(11-20) Al2In3N2P3 surface (R3m), 3.8 Å slab by PET-OMat-S (machine-learned potential) -> E_surf 0.57 J m-2
(010) AsGa3P2 surface (Cc), 11.7 Å slab by DFT-LDA (remark: doubtful: it includes the strain energy of another functional's geometry) -> E_surf 0.89 J m-2
(11-20) As2Hg surface (P-3m1), 5.5 Å slab by vdW-DF3-opt2 (remark: doubtful: it includes the strain energy of another functional's geometry) -> E_surf 0.49 J m-2
FrTl2Cl3 (I4/mmm), (100) surface, 9.4 Å film by N12-SX (remark: doubtful: it includes the strain energy of another functional's geometry) -> E_surf 0.12 J m-2
Ti3Ga2N (P4132), (001) surface, 6.8 Å film by r²SCAN -> E_surf 2.15 J m-2
(010) BiO4Y surface (C2/c), 11.0 Å slab by GGA-PBEsol -> E_surf 1.41 J m-2
(100) Co2Ni3Pt5 surface (C2/m), 4.1 Å slab by PET-OMat-S (machine-learned potential) -> E_surf 2.28 J m-2
Sc3Au2Ga4 (C2/m), (001) surface, 21.9 Å film by r²SCAN+SOC (remark: doubtful: it includes the strain energy of another functional's geometry) -> E_surf 1.14 J m-2